DFT results

DFT (PBEsol) gives In3Al2B3P8 (P222, orthorhombic) (biaxially strained by -1% in the (010) plane) a volume per atom of 18.1 Å3/atom.
DFT (LDA) gives PuAl2 (Cmmm, orthorhombic) a largest local magnetic moment (spin contribution) of 4.416 μ_B.
TASK predicts that Ti3Nb3CN5 (P3m1, trigonal) (in the unit cell of Ti3Cr3CN5) has a DOS within ~0.4 eV of E_F of 0.379 states/eV per atom.
CHGNet 0.3.0 (machine-learned potential) predicts that Ni3Co3Ga2 (Pmmm, orthorhombic) (biaxially strained by +1.2% in the (001) plane) has a volume per atom of 11.5 Å3/atom.